DFT results

| formula | symmetry | case | method | remark | result |
|---|---|---|---|---|---|
| MgB4 | Pnma | Fe substituting for B (6-fold site), 1 in 32 | PBEsol | - | energy of substitution 2.58 eV |
| Ca₃Mg₂In₃ | Immm | - | r²SCAN+D3(BJ)-ATM | - | electronic density of states near the Fermi level (within about 0.2 eV) 0.375 states/eV per atom |
| Y₃CuAl₃ | P1̄ | germanium-on-aluminum substitution (next to 2 Al), sublattice concentration 1/12 | HSE06 | - | energy of substitution -1.26 eV |
| TaTe₄I | P1̄ | phosphorus-on-tellurium substitution (site 3 of 4), 6.25% P substitution | r²SCAN+D3(BJ) | - | unit-cell parameter a 6.802 Å; b 8.637 Å; lattice constant c 7.676 Å; average distance from the dopant site to its 4 nearest neighbors 2.684 Å; ΔV_atom/V_atom -1.245 % |
| Y7ScO12 | Pm | - | PBEsol | doubtful: the cell and its end members may not have kept one structure | ΔE_mix vs. Pnma Sc₂O₃ and Pnma Y₂O₃ 25.59 meV atom⁻¹ |
| TiNb₃Mo₄ | Pmmm | - | r²SCAN+SOC | - | electronic density of states near the Fermi level (within about 0.4 eV) 0.941 states/eV per atom |
| NpOSe | P4/nmm | Cl substituting for Se, 1 in 8 | PBEsol | - | net μ_spin per cell 25 μ_B; largest single-site spin moment (m_max) 2.785 μ_B |
| In₃Ga₄AlAs₈ | Cm | neutral native indium interstitial, 32 atoms/cell | HSE06 | - | calculated widest DOS gap near the Fermi level EF 0.628 eV; calculated electronic gap between occupied and empty levels 0.000 eV |
| IrPTe | Pca21 | - | r²SCAN | - | formation enthalpy -0.58 eV per atom |
| TaCu2Al | P4mm | (110) surface, 9.9 Å film | WC | - | electronic density of states near the Fermi level (within about 0.2 eV) 0.523 states/eV per atom |
| CoNi₃Cu₆ | C2 | - | PBEsol | - | calculated VBM–CBM gap 0.00 eV |
| NiCu2Zn3 | P-3m1 | neutral Cu-on-Zn antisite (next to 7 Cu and 1 Ni), 36-atom cell, from the pure elements | PBEsol | doubtful | formation energy E_f 0.31 eV |